Computed values

formula	space group	theory	remark	enthalpy of formation [eV atom⁻¹]
Al1 Re2 V3	#123	r2SCAN+rVV10	-	-0.36
Fe2 Ge4 La3	#12	BEEF-vdW	doubtful: it includes the strain energy of another functional's geometry	-0.54
Al2 As3 In3 Sb2	#44	WC	doubtful: it includes the strain energy of another functional's geometry	-0.20
S2 Se1 Sn1 Te1 V1	#8	DFT-r2SCAN	doubtful: it includes the strain energy of another functional's geometry	-0.53
SrBiO3	C2/m	SevenNet-l3i5 (machine-learned potential)	-	-1.82
Au5 Ge1	#12	BEEF-vdW	doubtful: it includes the strain energy of another functional's geometry	0.11
Cd3BaO4	Cmmm	MACE-MPA-0 (machine-learned potential)	-	-1.43
In2SnGeGa2Te6	Amm2	PET-OMat-S (machine-learned potential)	-	-0.22
Ca1 H6 Si1	#148	PET-MAD-S 1.6 (machine-learned potential)	-	-0.15
Ge1 Os1	#198	MACE-MPA-0 (machine-learned potential)	-	0.07
Al2O	I41/amd	RPA@r2SCAN	-	-1.26
Ba3 Mg1 Se9 Ta2	#164	DFT-r2SCAN	-	-1.48
RuPt2CoGe2	P-6m2	MACE-MPA-0 (machine-learned potential)	-	-0.15
AgNaIn2Te4	I-42m	AM05	doubtful: it includes the strain energy of another functional's geometry	-0.36
LaCuS2	P63/mmc	DFT-HSE06	-	-1.58
Mg1 Pb2 S1 Se2	#107	DFT-PBEsol	-	-0.74
Mo3 S1 Se7 Sn1	#6	PET-MAD-S 1.6 (machine-learned potential)	doubtful: it includes the strain energy of another functional's geometry	-0.49
Ge1 Mn1 V1 W1	#216	DFT (LDA)	not the ground state; doubtful	0.04
Cr1 Pt6 Y1	#123	DFT-r2SCAN	-	-0.66
As1 S3 Sb3	#166	DFT (LDA)	doubtful: it includes the strain energy of another functional's geometry	-0.25
O4 Ru1 W1	#65	WC	doubtful: it includes the strain energy of another functional's geometry	-1.57
Ge3 Se1 Sn2 Te4	#44	DFT-PBEsol	-	-0.17
Al1 Rh1 Sr2	#160	N12	-	-0.32
Mo2TaS6	C2/m	DFT-r2SCAN	doubtful: it includes the strain energy of another functional's geometry	-0.97